Computed values

amorphous InGaZnO4, reaction In-O + HF → In-F + H-O of one molecule with one In-O bond, at one 2.26 Å bond picked as typical, with the attacked In bonded to 6 O, and the leaving O to 2 Zn and 2 In at angles of 90°, 99° and 132° to the bond, in the product by r2SCAN+rVV10 (remark: a learned potential made the glass; other bonds change too; the molecule falls apart with no barrier) -> internuclear distance r between the attacked indium and the leaving oxygen 3.24 Å, distance of the molecule's fluorine atom from the attacked indium atom 2.10 Å, distance between the attacking molecule's fluorine and the transferring hydrogen 3.31 Å, O···H distance (leaving atom to transferred atom) 0.98 Å
In₂O₃ (amorphous), reaction In-O + H2S → In-SH + H-O of one molecule with one In-O bond, at one 2.36 Å bond picked for a low transition state, with the attacked In bonded to 6 O, and the leaving O to 4 In at angles of 93°, 93° and 134° to the bond, in the product by r2SCAN+rVV10 (remark: a learned potential made the glass; other bonds change too; the molecule falls apart with no barrier) -> internuclear distance r between the attacked indium and the leaving oxygen 3.36 Å, distance of the molecule's sulfur atom from the attacked indium atom 2.56 Å, distance between the attacking molecule's sulfur and the transferring hydrogen 2.21 Å, O···H distance (leaving atom to transferred atom) 0.99 Å